{"compound": "Sr2Cd11C13N26", "space_group": "P-1, no. 2", "system": "short dopant–dopant distance", "method": "HSE06 hybrid DFT", "closest separation of the Sr atom pair [angstrom]": 3.774}
{"compound": "SrHf7C8", "space_group": "P4/mmm, no. 123", "system": "well-separated dopants", "method": "r2SCAN meta-GGA", "closest separation of the Sr atom pair [angstrom]": 4.680}